First-principles data

Compound & Symmetry & System & experiment & Method & Remark & CBM depth below vacuum [eV] \\
\hline
MgZn2S3 & P3m1 & (11-20)-oriented surface, 3.9 Å film & - & DFT (LDA) & - & 2.99 \\
CuI (cuprous iodide) & P3m1 & 2D slab, 1 layer & CuI (F-43m): electron affinity 2.1 eV & PBE+D3(BJ)+SOC & - & 2.09 \\
InAlN2 & P3m1 & (11-20) surface, 9.8 Å film & - & TPSS & - & 4.03 \\
GeAs (germanium arsenide) & - & 2D slab & - & r²SCAN+rVV10 & - & 3.70 \\
WSeTe & P-3m1 & sheet, 3 layers & - & HSE06@PBE & doubtful & 3.84 \\
MgZn3O4 & P3m1 & (11-20) surface, 8.1 Å film & - & DFT-r2SCAN & - & 3.92 \\
Sr3P4 & Fdd2 & (010)-oriented surface, 12.9 Å film & - & DFT-PBE & - & 2.30 \\
wurtzite cadmium(II) oxide & - & (11-20)-oriented surface, 5.5 Å film & - & HSE03 & - & 4.63 \\
Hf2Zr2S5Se3 & - & 2D slab & - & DFT-PBEsol & - & 5.30 \\
Mg3P2 (magnesium phosphide) & P-3m1 & (11-20)-oriented surface, 12.4 Å film & - & DFT-PBEsol & - & 3.40 \\
TaNO & C2/m & (001) surface, 12.8 Å film & - & DFT-PBE & - & 4.37 \\
β-PtI2 & P21/c & (010) surface, 17.0 Å film & - & DFT-HSE06 & - & 4.94 \\
β-germanium(IV) nitride & P6_3/m & (0001)-oriented surface, 6.2 Å film & - & PBE+D3(BJ) & - & 5.23 \\
BiSbTe3 & - & neutral Sb-on-Bi antisite in a sheet, 35-atom cell & - & PBEsol+D3(BJ) & - & 4.56 \\
cuprite (dicopper oxide) & - & (111)-oriented surface, 12.2 Å film & Cu2O (cuprite, Pn-3m): electron affinity 3.1 eV (300 K, approximate) & DFT-PBEsol & - & 4.27 \\
ordered Ge0.5Si0.5O2 & C222_1 & (110)-oriented surface, 14.9 Å film & - & PW91 & - & 3.69 \\